{"formula": "SrEuMg4Sb4", "sg": "P2/m", "xc": "PET-OMat-S (machine-learned potential)", "arithmetic mean of the Voigt and Reuss shear moduli [GPa]": 25.46, "Hill Young's modulus EH [GPa]": 62.16, "Poisson's ratio (Voigt–Reuss–Hill average)": 0.221, "polycrystalline longitudinal elastic wave velocity vl [km s⁻¹]": 3.967, "vt (polycrystal) [km s⁻¹]": 2.375, "Debye characteristic temperature from elastic data [K]": 251.0}
{"formula": "CuPt-ordered GaAlAs2", "sg": "R3m", "case": "+1.2% uniaxial deformation along [0001]", "xc": "DFT-PBEsol", "volume [Å³/atom]": 23}
{"formula": "KYCu10", "sg": "P6/mmm", "xc": "DFT-PBEsol", "formation energy [eV atom⁻¹]": 0.0}
{"formula": "cubic SrLaZnSbO6", "sg": "F-43m", "xc": "DFT-PBEsol", "calculated minimum direct band gap [eV]": 2.009}
{"formula": "rhombohedral yttrium orthoscandate", "sg": "R-3c", "xc": "DFT-PBE", "calculated energy band gap [eV]": 3.8, "experiment": "YScO3 (amorphous): band gap = 6.0 eV (film)"}
{"formula": "tetragonal ZrOTe", "sg": "I-4m2", "xc": "r²SCAN+rVV10", "calculated energy band gap [eV]": 0.0}
{"formula": "hexagonal WMo3Se8", "sg": "P-6m2", "case": "+0.5% uniaxial deformation along [1-100]", "xc": "PBE+D3(BJ)", "remark": "without LO-TO splitting", "top zone-centre optical mode [cm-1]": 349}
{"formula": "orthorhombic Li2AgAlN2", "sg": "Pmn21", "case": "at 6 GPa", "xc": "DFT-PBE", "average electron effective mass [m0]": 0.32}